Computed values

With r2SCAN, we obtain for an O atom (bonded to 2 In and 2 Zn; 3.17 Å from the defect) at an O vacancy holding one H (charge +1; as H on metal; the missing O was bonded to 2 In and 2 Zn; nearest metals Zn at 2.0 Å, In at 2.2 Å, In at 2.2 Å, Zn at 2.5 Å and Zn at 3.5 Å) in amorphous multicomponent oxide with In, Ga and Zn cations in a mole ratio of 2:1:1 (remark: such values missed their lab check; a learned potential made the glass) a ¹⁷O QCC (C_Q) of 1.23 MHz and an electric field gradient asymmetry parameter of 0.84.
With ωB97M-V//r²SCAN+rVV10, we obtain for AlMe3 adsorbed on α-quartz SiO2(0001) with 9.7 F per nm² (adsorbed as the whole molecule, 0.70 per square nanometre) (remark: not checked against measurements; at best metastable, as a reacted form is lower in r2SCAN+rVV10) an adsorption energy relative to ½ Al2Me6 of 0.03 eV.